Task: estimate the r2SCAN+rVV10 result for the reaction O-Si(SiCl3)Cl(OH)* + H2O → O-Si(SiCl3)(OH)2* + HCl (co-reactant's ligand exchange; following O-H* + Si2Cl6 → O-Si(SiCl3)Cl2* + HCl and then O-Si(SiCl3)Cl2* + H2O → O-Si(SiCl3)Cl(OH)* + HCl; the grafted Si is bonded to one O of the surface; SiCl3 = trichlorosilyl) on α-cristobalite SiO2(101) with 4.9 single silanols per nm² (1.63 nm² cell).
Answer: length of the newly formed Si–O bond in the product 1.64 Å and length of the newly formed H–O bond in the product 0.98 Å